Calculated properties

amorphous InGaZnO4 of low density (4.75 g/cm³), Zn atom (bonded to 4 O; 3.86 Å from the defect) at an O vacancy (charge +2; the missing O was bonded to 3 In and 1 Ga; nearest metals In at 2.4 Å, In at 2.6 Å, Ga at 2.7 Å, In at 3.0 Å and Zn at 3.6 Å)
functional: r2SCAN
remark: not checked against measurements; a learned potential made the glass; the structure isn't a minimum in HSE06; includes a lasting rearrangement of the glass; without the cell's charged background, about 0.2 eV higher per unit of positive charge; with the core hole its sign may differ
initial-state Zn 1s core-level shift (CLS) from the mean Zn binding energy in the defect-free film: 0.09 eV
defect-induced initial-state shift in the Zn 1s binding energy of the same atom: 0.06 eV

monoclinic HfO2, (Si(Hf) + V(O)) complex, charge -1, at a 3-fold site of O, C1 symmetry, atom: the defect's Si, with 2 O and 1 Hf as neighbours
functional: RPBE at r2SCAN's lattice
Einstein wavenumber ν̃_E in the stiffest direction with the remaining atoms held fixed: 449 cm^-1

alpha-quartz SiO2 [P3221], (V(O) + V(Si)) complex, charge -1, spin 1/2, about C1 symmetry, nucleus: O with 1 Si at 1.59 Å, with the most spin
functional: HSE06
local p-channel spin population (PAW-sphere projection): 0.404 electrons

layered hexagonal (held flat) AlN with Sc on 33.3% of the cation sites, with the dopants filling whole columns along c, stress-free, Al32Sc16N48 cell
functional: r2SCAN
remark: not checked against measurements
energy relative to the wurtzite phase: 119.1 meV per formula unit

reaction chain-C6* → CCCCC* + C* on Co/Si-terminated CoSi(100), chain-C6: a chain of bare carbon atoms
functional: r2SCAN+rVV10//rev-vdW-DF2
remark: not checked against measurements; the surface itself rearranges; the slab's lower magnetic state isn't used
reaction energy for separately adsorbed reactants and products: 0.91 eV

amorphous Ga2O3, O atom (bonded to 3 Ga; 2.68 Å from the defect) at an O vacancy (charge +2; the missing O was bonded to 3 Ga; nearest metals Ga at 2.4 Å, Ga at 2.5 Å, Ga at 2.6 Å, Ga at 3.5 Å and Ga at 3.5 Å)
functional: r2SCAN
remark: such values missed their lab check; a learned potential made the glass; includes a lasting rearrangement of the glass; the sign means little, as η is near 1
C_Q(¹⁷O): -5.63 MHz
electric field gradient asymmetry parameter: 0.95

EtCOOH adsorbed on Ir(111), with a quarter layer of O in fcc hollows (2×2), coverage 0.98 per nm², intact
functional: rev-vdW-DF2
remark: at best metastable, as a reacted form is lower in r2SCAN+rVV10
minimum O-Ir distance between adsorbate O and surface Ir: 2.13 Å

silicon (100) surface, 2×1 dimer reconstruction, with one hydrogen atom on each dimer atom, reaction Ru(cymene)(chd) → Ru(cymene)* + chd (Ru(cymene)(chd) = (1,3-cyclohexadiene)(p-cymene)ruthenium), 1.18 nm² cell
functional: rev-vdW-DF2//r2SCAN+rVV10
remark: not checked against measurements
E(separated products) − E(separated reactants): 0.09 eV